crystal & symmetry & case & theory & remark & result \\
\hline
tetragonal Sn$_2$HfGeO$_8$ & P-4m2, #115 & neutral O vacancy defect (next to 1 Hf and 2 Sn), simulation box of 24 atoms & GW (G0W0@r2SCAN) & - & theoretical width of the largest electronic gap close to E$_F$ 3.728 eV; theoretical E$_{LUMO}$ − E$_{HOMO}$ 3.728 eV \\
hexagonal Ti$_2$SiN & P6$_3$/mmc, #194 & substitutional Sn impurity at the Si site, on 1 of 8 sublattice sites & HSE06 & - & average DOS within approximately ±0.4 eV of the Fermi level 0.345 states/eV per atom \\
tetragonal BiAu$_5$Mg & P4/mmm, #123 & - & optB88-vdW & - & average DOS within approximately ±0.4 eV of the Fermi level 0.363 states/eV per atom \\
tetragonal In$_2$TaTi$_3$(110) & P4/mmm, #123 & t$_{film}$ = 4.6 Å & r2SCAN & - & average DOS within approximately ±0.2 eV of the Fermi level 1.391 states/eV per atom \\
CoAg & P-3m1 & (10-10) surface, 4.7 Å film & HSE06 & - & theoretical bandgap energy 0.00 eV \\
Sc3Rh2In3 & P-62m & Al substituting for In, 1 in 9 & r2SCAN & - & energy of substitution 0.12 eV \\
orthorhombic AlInLa & Pnma, #62 & neutral In antisite on the La site, 24-atom cell, chemical potentials of the pure elements & r2SCAN+D3(BJ)+SOC & doubtful: it includes the strain energy of another functional's geometry & formation enthalpy 2.22 eV \\
monoclinic Ga$_2$Pt$_7$Ba$_3$(100) & C2/m, #12 & t$_{film}$ = 4.6 Å & PBEsol & - & E$_{vac}$ − E$_F$ 3.27 eV \\
1T-NbTe$_2$ & - & - & LDA & - & average DOS within approximately ±0.4 eV of the Fermi level 0.607 states/eV per atom \\
trigonal Al$_2$In$_2$NP$_3$(11-20) & P3m1, #156 & t$_{film}$ = 9.6 Å & LDA & doubtful: it includes the strain energy of another functional's geometry & surface energy per unit area 0.76 J/m2 \\
body-centered cubic V & - & Na on a lattice site, on 1 of 32 sublattice sites & PBEsol & - & energy of substitution 3.99 eV \\
Zr2Nb2CN & P4mm & - & HSE12+SOC & - & average DOS within approximately ±0.4 eV of the Fermi level 0.381 states/eV per atom; G$_{Hill}$ 102.2 GPa; Young's modulus (Voigt–Reuss–Hill average) 262.9 GPa; c$_{11}$ 378.9 GPa; c$_{12}$ 123.0 GPa; c$_{13}$ 130.0 GPa \\